Task: estimate the CCSD(T)//ωB97X-D3(BJ) result for the gas-phase electron–MoF₂Cl₃ collision process yielding the MoF₂Cl₂⁺ fragment ion, a neutral Cl atom and 2 free electrons (remark: not checked against measurements; some of this molecule's thresholds have a large triples correction).
Answer: thermochemical threshold at 0 K 11.34 eV

Q: What does PBE0-D3(BJ)//ωB97X-D3(BJ) give for the gas-phase electron–WH₂Cl₃ collision process yielding the WH₂Cl₂⁺ fragment ion, a neutral Cl atom and 2 free electrons (remark: not checked against measurements; a structure keeps a stray imaginary mode)?
A: The thermochemical threshold at 0 K is 11.79 eV.